4H-SiC, carbon–sulfur complex (C_{i}–S_{C}); HSE06 (remark: S_C–C_i(0) has rearranged away from the named sites); defect magnetic moment μ in the q = 0 state 0 μ_B
monoclinic SnCdCu2Se2S2 (space group C2), indium on the cadmium site; HSE06; trap level Et − Ev (+1/0) 0.86 eV; trap depth Ec − Et (+1/0) 0.00 eV
orthorhombic Ga2ZnO4 (space group Imma), nitrogen on the oxygen site, Wyckoff position 8i (0.24, 0.25, 1.0); r2SCAN with HSE06 band edges; zero-phonon energy for hole capture at a centre of charge -1 1.81 eV; structural relaxation energy after a defect of charge -1 captures a hole 0.65 eV; mean phonon energy ħω for hole capture at q = -1 49 meV; lower limit of the Huang-Rhys parameter for hole capture at q = -1 13.2; classical barrier ΔEb for non-radiative hole capture in the -1 charge state 0.52 eV; Eem (radiative h⁺ capture, initial charge -1) 1.16 eV
cubic MgO (space group Fm-3m), interstitial gold atom; r2SCAN with HSE06 band edges (remark: further charges may be stable); number of unpaired electrons (q = +3) 0.00; number of unpaired electrons (q = +2) 1; number of unpaired electrons (q = +1) 0.00; number of unpaired electrons (q = 0) 1; number of unpaired electrons (q = -1) 0.00
tetragonal AlCo2Ta2Sb(101) (space group I-42d), terminated by a half-occupied layer of Co over TaSb, Co and TaAl; r2SCAN; half the trace of the surface stress tensor (tensile positive) 2.9 N/m
InAl3P4 (space group P-43m), P vacancy; r2SCAN with HSE06 band edges; luminescence band width at room temperature for capture of a hole by the defect with charge 0 0.35 eV
monoclinic HfO2 (space group P2_1/c), magnesium–lanthanum complex (Mg_{Hf}–La_{Hf}); HSE06 (remark: the host may rearrange around La_Hf–Mg_Hf(0)); E_bind (energy released on pairing) for (La_{Hf}–Mg_{Hf})^× from La_{Hf}^× + Mg_{Hf}^× 1.11 eV
orthorhombic ReK2OCl5(001) (space group Pnma), terminated by Cl over O, Cl and Cl; r2SCAN+rVV10; surface energy per unit area 0.23 J/m2